polar orthorhombic hafnium oxide [Pca2_1, No. 29], Sr-for-Hf substitution neighboring a Ta-for-Hf substitution, charge 0, spin 1/2, about C1 symmetry, nucleus: Hf with 7 O at 2.01 to 2.31 Å, 2.08 Å from the atom with the most spin; DD-PBE0 on HSE06 geometries (remark: this charge is never the stable one; the electron may be partly the host's own; the isotropic part lacks core polarization); isotropic hyperfine coupling constant of ¹⁷⁷Hf: -24.0 MHz; dipolar ¹⁷⁷Hf hyperfine coupling constant T (A∥ = a_iso + 2T): -0.92 MHz